isolated Y atom on substrate-free single-layer h-BN with a 21.8° misorientation tilt boundary of pentagons and heptagons having homonuclear N-N bonds; HSE06+rVV10 on r2SCAN+rVV10 geometries (remark: the same calculation in r2SCAN+rVV10 missed its lab check; the highest hop lies on one face, not in the crossing); energy relative to the free atom (at the transition state for passing through): -0.36 eV; energy relative to an adatom on the pristine sheet (at the transition state for passing through): 0.17 eV
Ir1 O2 (P4_2/mnm), S_i defect, most stable, S replaces an O atom and kicks it out, 1 O around S, host O displaced off lattice sites, S chemical potential from S2 molecules in the gas phase; r2SCAN+rVV10 on rescaled r2SCAN geometries (remark: not checked against measurements); solution energy (without zero-point energy): 3.50 eV; solution energy (with zero-point energy from r2SCAN): 3.58 eV
elementary step HCOOH* → COOH* + H* on Br-covered Mo(321) with 6.3 preadsorbed Br atoms per nm², simulation cell of 1.11 nm² in the surface plane; rev-vdW-DF2 (remark: this method missed its lab check on clean surfaces' barriers; any barrier to entering the layer is left out); energy of the transition state relative to the gas-phase reactant: -0.53 eV
wurtzite GaN (P63mc), Fe on Ga's site next to a vacancy of N, net spin 4 μB at charge 0 and 3 μB at charge -1; HISS (remark: such values missed their lab check); emission width at 0 K (hole capture at charge -1): 0.44 eV
corundum (Al2O3), Zn_Al–Y_Al center, lowest-energy structure taken separately for each charge; hybrid DFT (HSE06) (remark: its two charges lie on unlike sites or axes; not checked against measurements); transition level above valence band (0/-1): 1.27 eV; pressure coefficient of the transition level's height above the valence band (0/-1): 10 meV/GPa; pressure coefficient of the transition level's depth below the conduction band (0/-1): 41 meV/GPa
Cd-doped 4H-SiC (P6₃mc, 3.0×10²¹ cm⁻³, 6.25% of C sites substituted), charge-neutral periodic doping, hexagonal site bonded to 4 silicon atoms, cell fixed to the undoped r2SCAN lattice, dopant site symmetry 3m, no spin-orbit interaction; HSE06 on r2SCAN geometries (remark: not checked against measurements; the structure may be peculiar to so small a cell; another form is close in energy, and other methods may prefer it); computed gap between the doped cell's filled and empty bands (at the sampled k-points): 0.381 eV
splitting of surface-bound AlI3 into adsorbed AlI2 and one iodine adatom on the aluminum-terminated (110) face of Al3Ta precovered with 7.2 bromine atoms per square nanometer, simulation cell of 1.4 nm² in the surface plane; r2SCAN+rVV10//rev-vdW-DF2 (remark: the same calculation in rev-vdW-DF2 missed its lab check on clean surfaces' barriers; the layer has a lower arrangement that the search missed; the surface itself rearranges; counts from the reactant's rearranged layer; may include a further rebuilding of the surface; any barrier to entering the layer is left out); energy of the transition state relative to the gas-phase reactant: -0.45 eV
rutile SnO2 (P4_2/mnm), Zn_Sn–Zn_Sn center, charge -3, spin 1/2, about Cs symmetry, nucleus: Sn with 6 O at 2.00 to 2.10 Å, 2.1 Å from the atom with the most spin; DD-PBE0 on HSE06 geometries (remark: the isotropic part lacks core polarization); isotropic ¹¹⁹Sn hyperfine coupling a: 224 MHz; axial ¹¹⁹Sn hyperfine coupling b (A∥ = a + 2b): 8.71 MHz
(Y + P)-doped rutile TiO2 (16-f.u. cell, Ti sites substituted with 1 Y and 1 P), minimum-energy configuration among those examined, no residual stress, sp. gr. P1, rutile parent-cell axes (a ≤ b); DFT-LDA (remark: not checked against measurements; the rutile cell can't hold a distortion that may lower it); lattice constant a: 4.590 Å; lattice constant b: 4.604 Å; lattice constant c: 2.943 Å; volume per formula unit: 31.09 Å³; largest deviation of a cell angle from 90°: 0.6 degrees
amorphous In-Ga-Zn oxide (In:Ga:Zn = 1:1:4), O atom (bonded to 1 In, 1 Ga and 2 Zn at 1.87 to 2.14 Å) (the lower in coupling of 2 such), defect-free, quenched sample 5; r2SCAN with semicore states (remark: such values missed their lab check; a learned potential made the glass); quadrupole coupling C_Q of ¹⁷O: -2.55 MHz
gaseous SbH(tBu)2, name: bis(tert-butyl)hydridoantimony; PBE0-D3(BJ)//ωB97X-D3(BJ) (remark: not checked against measurements; the ion is at best metastable); adiabatic electron affinity: -0.32 eV; anion vertical detachment energy: 0.59 eV
the aqueous equilibrium [Pd(SO4)(H2O)3] + SO4²⁻ ⇌ [Pd(SO4)2(H2O)2]²⁻ + H2O, ligand, in any protonation state: sulfate; ωB97M-V/SMD//B3LYP-D4 with no outer waters (remark: this method missed its lab check; the method's mean absolute error on like measurements is 9.3 log units); log10 of the binding constant at 25 °C: 9.4; standard Gibbs energy of reaction at 25 °C: -53.8 kJ/mol
V2N (P-31m), dissolved Re, rich limits set by the pure elements or spontaneous vacancies, ignoring other compounds; DFT (r2SCAN) (remark: not checked against measurements); equilibrium activation energy of diffusion as an interstitial, from its most stable site (V-rich): 5.98 eV; equilibrium activation energy of diffusion as an interstitial, from its most stable site (N-rich): 7.62 eV
gaseous Ga(OEt)2, name: diethoxogallium; binary-encounter-Bethe (BEB) theory on G0W0 levels//ωB97X-D3(BJ) (remark: not checked against measurements); total electron-impact ionization cross section at 10 eV: 0.148 Å²; total electron-impact ionization cross section at 12 eV: 0.758 Å²; total electron-impact ionization cross section at 15 eV: 2.41 Å²; total electron-impact ionization cross section at 20 eV: 6.29 Å²; total electron-impact ionization cross section at 30 eV: 12.0 Å²; total electron-impact ionization cross section at 50 eV: 17.1 Å²
gaseous GeMe(OH)2, name: dihydroxo(methyl)germanium; G0W0@ωB97X-D3(BJ)//ωB97X-D3(BJ) (remark: not checked against measurements); binding energy of occupied level 1 (counted from the highest, with levels of like energy grouped): 8.3 eV; binding energy of occupied level 2 (counted from the highest, with levels of like energy grouped): 11.3 eV; binding energy of occupied level 3 (counted from the highest, with levels of like energy grouped): 11.6 eV; binding energy of occupied level 4 (counted from the highest, with levels of like energy grouped): 12.1 eV; binding energy of occupied level 5 (counted from the highest, with levels of like energy grouped): 12.7 eV; binding energy of occupied level 6 (counted from the highest, with levels of like energy grouped): 13.1 eV
unpassivated Si0.5Ge0.5(100), p(2×2) buckled-dimer reconstruction, etch step (*Ge)2(*SiF)GeF → the surface without it + GeF2(g) (GeF2 leaving, with its neighbour's F; once the site has reacted with 1 F2), periodic slab with a lateral area of 1.22 nm²; rev-vdW-DF2//r2SCAN+rVV10 (remark: not checked against measurements; one random arrangement of the alloy; other bonds change too); reaction energy (to the separated products, at the best site found): 3.72 eV
As1 Ga1 (F-43m), Cu substituting for Ga at the As core of the Lomer edge dislocation, Burgers vector 1/2⟨110⟩, line along ⟨110⟩, glide plane (001), core structure: 5/7 ring, one defect per 16.0 Å of line; DFT (r2SCAN) (remark: the crystal between the cell's cores is strongly sheared); distance from Cu to its nearest atom (at the core, charge -2): 2.40 Å; Löwdin charge of Cu (at the core, charge -2): 0.71 e; distance of its best site from the core's centre (charge -2): 3.3 Å; excess Voronoi volume of its best site in the clean core (charge -2): 18.9 %
Cu2O(111) (clean surface), C atom (in C4H10AlO; bonded to 3 H and Al) of reacted AlMe2(OiPr) (split into C4H10AlO (on Cu and O) and CH3 (on O)), adsorption density 0.81 nm⁻²; HSE06 ΔSCF on r2SCAN+rVV10 geometries (remark: its lab check passed, but had no case like this; another termination may be more stable; the surface is metastable, as it has a lower form; includes a rearrangement of the slab; other products may be lower); core-level C 1s binding energy (from the vacuum level of the adsorbate-free surface, calibrated to one measured line): 288.62 eV
zinc-blende ZnS, S_Zn defect, M_tot = 0 μ_B at q = 0, M_tot = 1 μ_B at q = -1; HISS; mass-weighted displacement ΔQ between the charge states (0/-1): 6.71 amu^½ Å; largest displacement of an atom between the charge states (0/-1): 0.59 Å
wurtzite AlN, Si_Al–S_N center, lowest-energy structure taken separately for each charge; hybrid DFT (HSE06) (remark: the pair may not be bound; not checked against measurements); change in formation energy at a hydrostatic volume change of -1.5% (charge +2, Fermi level at the valence band top): 194 meV; change in formation energy at a hydrostatic volume change of +1.5% (charge +2, Fermi level at the valence band top): -189 meV; change in formation energy at -2% biaxial strain in the (001) plane (charge +2, Fermi level at the valence band top): 54 meV; change in formation energy at +2% biaxial strain in the (001) plane (charge +2, Fermi level at the valence band top): -31 meV; change in formation energy at -1% strain under uniaxial stress along [100] in the most favourable orientation (charge +2, Fermi level at the valence band top): -15 meV; change in formation energy at +1% strain under uniaxial stress along [100] in the most favourable orientation (charge +2, Fermi level at the valence band top): -9 meV
amorphous indium-zinc oxide (2:1 In:Zn), O atom (bonded to 2 In and 2 Zn; 3.55 Å from the defect) at an O vacancy holding two H (charge +2; as one H on metal and a hydroxyl; the missing O was bonded to 3 In and 1 Zn; nearest metals In at 2.1 Å, In at 2.1 Å, In at 2.6 Å, Zn at 2.9 Å and In at 3.2 Å); LAK on r2SCAN geometries (remark: such values missed their lab check; a learned potential made the glass); quadrupole coupling C_Q of ¹⁷O: 2.41 MHz
Mo3Si(110) surface reaction N(CH3)2* → CH3NCH2* + H* (Si-terminated slab, 11.8 at./nm² of preadsorbed Si), simulation cell of 1.35 nm² in the surface plane; rev-vdW-DF2 (remark: not checked against measurements; the surface itself rearranges); reaction energy (each species adsorbed separately): 0.06 eV
amorphous 2:1:3 indium-gallium-zinc oxide, Ga atom (bonded to 4 O at 1.82 to 1.89 Å), pristine structure from quench run 6; LAK on r2SCAN geometries (remark: such values missed their lab check; a learned potential made the glass); quadrupole coupling C_Q of ⁷¹Ga: 14.7 MHz
C1 Zr1 (Fm-3m), vacancy-assisted Hf migration, Zr sublattice, paired with V_Zr, rich limits at the elemental references or the onset of spontaneous vacancy formation, other compounds not considered; RPBE on r2SCAN geometries (remark: the same calculation in r2SCAN missed its lab check; a lower resting form isn't counted; a lower path may be missing; diffusion in real samples may be far faster); activation energy of diffusion with equilibrium vacancies (Zr-rich): 11.29 eV; activation energy of diffusion with equilibrium vacancies (C-rich): 10.41 eV